First-principles data

Q: What does DFT-r2SCAN give for the (11-20) face of Ca5Mg (P-6m2, no. 187) (slab thickness = 7.6 Å)?
A: The work function φ is 2.67 eV.

Task: estimate the DFT-PBEsol result for the (100) face of Mn3Al2B2 (Cmmm, no. 65) (slab thickness = 7.1 Å).
Answer: work function φ 4.01 eV